Calculated properties

RPBE gives the (31-42) twin interface in TaN (WC type) (remark: not checked against measurements; a lower structure may exist) a grain boundary energy of 2.699 J m-2.
RPBE gives the Sigma 3 (55-1)/(117)[1-10] asymmetrical tilt GB in ZrN with the NaCl structure (remark: not checked against measurements; a lower structure may exist) a grain boundary energy of 1.340 J m-2.
r2SCAN predicts that the (334) boundary between β-Sn grains tilted symmetrically about [1-10] (remark: this method missed its lab check; r2SCAN puts another bulk phase lower; a lower structure may exist; the boundary is a wide layer) has a grain boundary energy of 0.268 J m-2 and a ΔV/A of 0.50 Å.
r2SCAN gives the asymmetric 48.6° grain boundary (2 -5 0)/(-14 -1 8) (Σ87) in L12 Al3Sc (remark: not checked against measurements) a grain boundary energy of 1.21 J m-2.
PBEsol gives the (111) twin boundary in monoclinic HfO<sub>2</sub> (remark: not checked against measurements) a grain boundary energy of 1.006 J m-2.
r2SCAN gives the asymmetric tilt boundary between (0 1 -1) and (-4 5 -1) planes of two fcc Rh grains rotated by 49.1° about [111] (remark: not checked against measurements) a grain boundary energy of 1.53 J m-2.
r2SCAN predicts that the (32-54) twin boundary in hcp Ru (remark: this method missed its lab check) has a grain boundary energy of 2.175 J m-2 and a ΔV/A of 0.31 Å.
PBEsol predicts that the Σ11 (113)[1-10] symmetric tilt grain boundary in rock-salt MgO (remark: not checked against measurements) has a grain boundary energy of 2.577 J m-2.
RPBE gives the asymmetric 48.2° grain boundary (5 -7 1)/(-1 -1 1) (Σ15) in bcc Mo (remark: not checked against measurements) a grain boundary energy of 1.93 J m-2.
PBEsol gives the asymmetric (1 0 0)/(3 -2 6) GB (θ = 77°) in NiSi with the MnP structure (remark: not checked against measurements) a grain boundary energy of 1.21 J m-2.
r2SCAN predicts that the Σ51 (551)[1-10] symmetric tilt grain boundary in diamond-cubic Ge (remark: not checked against measurements) has a grain boundary energy of 0.410 J m-2 and a ΔV/A of 0.04 Å.
r2SCAN predicts that the asymmetric (1 -2 4)/(-1 0 1) GB (θ = 78°) in TiSi with the FeB structure (remark: not checked against measurements; a lower structure may exist) has a grain boundary energy of 1.54 J m-2.
PBEsol gives the Σ21 coincidence site lattice (541)[-111] symmetric tilt boundary in face-centred cubic Ag (remark: the same calculation in r2SCAN missed its lab check; may depend on the cell's size) a grain boundary energy of 0.589 J m-2.
RPBE predicts that the Σ3 (33-1)/(1 1 13)[1-10] asymmetric tilt grain boundary in fcc Ir (remark: the same calculation in r2SCAN missed its lab check) has a grain boundary energy of 1.203 J m-2.
RPBE predicts that the Σ7 (321)[-111] symmetric tilt grain boundary in fluorite NiSi2 (remark: not checked against measurements) has a grain boundary energy of 0.845 J m-2.
r2SCAN predicts that the Σ65 (810)[001] symmetric tilt grain boundary in fcc Al (remark: this method missed its lab check) has a grain boundary energy of 0.589 J m-2 and a ΔV/A of 0.30 Å.